Computed values

PBEsol on HSE06 geometries predicts that Os_{Sn} in rutile SnO2 [P42/mnm] (charge +3, spin 1/2, about D2h symmetry, nucleus: Os with 6 O at 1.85 to 1.89 Å, part of the defect and with the most spin) (remark: transition-metal guests' couplings missed their lab check; much of the isotropic part may be the PAW potential's error; the PAW potential made test molecules' isotropic parts too large; the orbital term is left out, and may be large; the isotropic part lacks core polarization) has an isotropic part of the ¹⁸⁹Os hyperfine tensor of -101 MHz.